Simulation summary

When FePt2Ni8 (C2/m) is calculated with DFT (PBEsol), the computed band gap is 0.0 eV.
When MoGa intermetallic (Pm-3m, no. 221) is calculated with DFT (PBEsol), the computed band gap is 0.0 eV.
We ran HSE06+D3 on C2N2Te2 (P212121) (at 1 GPa) and found that its computed band gap is 2.9 eV.
We ran HSE06 hybrid DFT on MoCoPt2 (Pmm2) (spins up-down-up-down) and found that its computed band gap is 0.0 eV.
We ran HSE06 hybrid DFT on Cd3Zn2Se3Te2 (Cm, no. 8) (-2.25% uniaxial strain along [100]) and found that its computed band gap is 1.4 eV.
When Sr3TiGeO7 (I4mm, no. 107) is calculated with HSE06 hybrid DFT, the computed band gap is 3.5 eV.
When indium gallium aluminum antimonide (InGaAlSb3) (Cm, no. 8) is calculated with GW (G0W0@r²SCAN) (remark: doubtful: the k-mesh, or the interpolation on it, may be too coarse), the computed band gap is 1.1 eV.
When Re4Se3Te5 (Cm) is calculated with HSE06 hybrid DFT, the computed band gap is 0.0 eV.